Computed values

Compound & Method & Remark & Work of cleaving the perfect crystal on the boundary's planes [J/m²] \\
\hline
Σ19 (532)[-111] symmetric tilt grain boundary in diamond-cubic Ge & DFT-r2SCAN & not checked against measurements & 2.38 \\
hcp Zr (10-14)[1-210] symmetric tilt grain boundary & DFT-r2SCAN & not checked against measurements & 3.73 \\